compound & symmetry & case & method & result \\
\hline
In₂SnSe & I4̄2d, tetragonal & - & hybrid DFT (HSE06) & free path beyond which half of the heat is carried at 300 K by the Boltzmann equation in HSE06 86.9 nm; share of the heat-carrying phonons' scattering that is by four-phonon collisions at 300 K by the Boltzmann equation in HSE06 14.7 % \\
Pr₃Mg₂Zn₉ & Immm, orthorhombic & - & r²SCAN+rVV10 & volume 19.5 Å³ per atom \\
Th₂Cu₂Sn & P4/mbm, tetragonal & spin-orbit: if heavy & the bands' velocities (r²SCAN, with PBEsol's spin-orbit correction) & plasma energy in r2SCAN, with any correction for spin-orbit coupling 3.23 eV \\
Sr₂LaAgF₈ & I4/mmm, tetragonal & (213)-oriented surface & DFT (r2SCAN) & surface energy 0.56 J/m² \\
monoclinic Ag₂Te & - & - & r²SCAN+rVV10, with independent particles & film's extinction coefficient k at 365 nm 2.55; film's refractive index n at 365 nm 3.05 \\
CdAlSbTe & R3m, rhombohedral & temperature: 300, grain: 2 & DFT (r2SCAN) & lattice thermal conductivity along c at 300 K by the Boltzmann equation in r2SCAN 7.06 W/(m K) \\
Rh₂UO₆ & P4₂/mnm, tetragonal & - & DFT (r2SCAN) & shear modulus 66 GPa; Young's modulus 180 GPa \\
Li₂SnSe₃ & Cc, monoclinic & temperature: 300, mass of: Li, mass: 28.0 & Boltzmann equation in the hybrid HSE06, with Li's mass set to 28 & share of the lattice thermal conductivity that is tunnelling between modes at 300 K by the Boltzmann equation in HSE06, with one element's mass changed 5.86 %; share of the heat-carrying phonons' scattering that is by four-phonon collisions at 300 K by the Boltzmann equation in HSE06, with one element's mass changed 13.4 %; free path beyond which half of the heat is carried at 300 K by the Boltzmann equation in HSE06, with one element's mass changed 48.5 nm; lattice thermal conductivity along a at 300 K by the Boltzmann equation in HSE06, with one element's mass changed 2.00 W/(m K); lattice thermal conductivity along b at 300 K by the Boltzmann equation in HSE06, with one element's mass changed 1.81 W/(m K); lattice thermal conductivity along c at 300 K by the Boltzmann equation in HSE06, with one element's mass changed 2.71 W/(m K) \\